MACE-MPA-0+D3(BJ) (machine-learned potential) gives SnSiO4 (Pc) a cell volume per atom of 15.6 Å^3/atom.